| formula | space group | case | method | result |
|---|---|---|---|---|
| TaNb2Mn3(001) surface | P4/mmm | Nb termination above Mn and Ta | DFT (r2SCAN) | work function 4.3 eV |
| α-SnSe | - | tin-on-selenium antisite defect | r2SCAN+rVV10 with HSE06 band edges | transition level above valence band (-1/-2) 0.71 eV; transition level below conduction band (-1/-2) 0.34 eV |
| HgO(10-10) surface | P3_221 | O termination above Hg | r2SCAN+rVV10 | filled surface states above valence top 0.22 eV; tensile surface stress averaged over directions 0.0 N/m |
| LuNb0.25Ta0.75O4 | C2/c | random alloy | hybrid DFT (HSE06) | theoretical band gap 5.3 eV |